Computed values

When SrGe₂Bi (P4/mmm, #123) is calculated with vdW-DF3-opt1, the ΔH_f is -0.29 eV/atom. We ran WC on thortveitite-type Sc₂Ge₂O₇ (remark: doubtful: it includes the strain energy of another functional's geometry) and found that its ΔH_f is -2.57 eV/atom. We ran HSE06 on Mg₄PbTe₃Se₂ (C2/m, #12) and found that its ΔH_f is -0.97 eV/atom. When Mo₂P₃ (P-6m2, #187) is calculated with r2SCAN, the ΔH_f is -0.61 eV/atom. We ran LDA on Ni₂Pt₂Mn (C2/m, #12) (remark: not the ground state; doubtful: it includes the strain energy of another functional's geometry) and found that its ΔH_f is -0.04 eV/atom. When Rb2PbZnF6 (Fm-3m) is calculated with LAK (remark: doubtful: it includes the strain energy of another functional's geometry), the ΔH_f is -2.92 eV/atom. We ran r2SCAN on LiYNa₂I₅Br (P1, #1) and found that its ΔH_f is -1.73 eV/atom. We ran PBEsol+D3(BJ) on LiNa₂O₃ (Cm, #8) (remark: doubtful: it includes the strain energy of another functional's geometry) and found that its ΔH_f is -1.21 eV/atom. When TiTaNbAl5 (P4/mmm) is calculated with PBEsol, the ΔH_f is -0.34 eV/atom. We ran BEEF-vdW on In₆Au₂AgNi₃ (R-3, #148) and found that its ΔH_f is -0.09 eV/atom. When CuNbHf (P4/nmm, #129) is calculated with PBEsol, the ΔH_f is -0.10 eV/atom. We ran rev-vdW-DF2 on Sr₂Sb₅As (Cm, #8) (remark: doubtful: it includes the strain energy of another functional's geometry) and found that its ΔH_f is -0.45 eV/atom. We ran MACE-MPA-0+D3(BJ) (machine-learned potential) on Mg₂SeTe (R-3m, #166) and found that its ΔH_f is -1.05 eV/atom. We ran PBEsol on TlAgNa₂Br₆ (R3, #146) and found that its ΔH_f is -1.00 eV/atom. When AlIn₂Ca₃ (P4/mmm, #123) is calculated with r2SCAN, the ΔH_f is -0.45 eV/atom. We ran PET-OMat-S+D3(BJ) (machine-learned potential) on IrNaSe₂ (R-3m, #166) and found that its ΔH_f is -0.59 eV/atom. We ran SG4 on MgCaCs₂I₂Br₄ (I4/mmm, #139) (remark: doubtful: it includes the strain energy of another functional's geometry) and found that its ΔH_f is -1.72 eV/atom. We ran PBEsol on GaFrS₂ (C2/c, #15) and found that its ΔH_f is -1.05 eV/atom. We ran r2SCAN on Zr₂Hf₂O (P4/mmm, #123) and found that its ΔH_f is -1.17 eV/atom. When SrNaAs (F-43m, #216) is calculated with r2SCAN, the ΔH_f is -1.05 eV/atom. When Al₃AuMg₃Si₂ (P-62m, #189) is calculated with rVV10, the ΔH_f is -0.18 eV/atom. We ran r²SCAN-L on GaCa₂Si (Amm2, #38) and found that its ΔH_f is -0.58 eV/atom. When Rh₃P₂ (P-4m2, #115) is calculated with r²SCAN+SOC, the ΔH_f is -0.75 eV/atom. We ran RPA@r²SCAN on RbBiSTe (R3m) and found that its ΔH_f is -0.82 eV/atom. We ran LDA on B₄N₂PAs (R3m, #160) (remark: doubtful: it includes the strain energy of another functional's geometry) and found that its ΔH_f is -0.33 eV/atom. We ran r2SCAN on Zn₂MgBa (Amm2, #38) and found that its ΔH_f is -0.10 eV/atom. When InCu₆Ag (P-6m2, #187) is calculated with optB86b-vdW, the ΔH_f is 0.04 eV/atom. When InAlPBi (Pmc2₁, #26) is calculated with PBEsol, the ΔH_f is -0.07 eV/atom. We ran rSCAN on TaAlBa₂O₆ (Fm-3m, #225) and found that its ΔH_f is -3.35 eV/atom. We ran HSE06 on K3VS2Se2 (Cmm2) (remark: doubtful: it includes the strain energy of another functional's geometry) and found that its ΔH_f is -1.18 eV/atom. We ran LDA on Al₄Ga₂N₃As₃ (P3m1, #156) (remark: doubtful: it includes the strain energy of another functional's geometry) and found that its ΔH_f is -0.50 eV/atom. When SnHgNa₂Se₃S (P1, #1) is calculated with r2SCAN, the ΔH_f is -0.77 eV/atom.